Formula  Symmetry  Case  Theory  Distance from aluminum to the furthest atom in its first coordination sphere [Å]  Mean transverse strain ε_trans [%]
AlIn3N2As2  Pm  [100] axis strained uniaxially by -2.25%  DFT (PBEsol)  2.019  0.785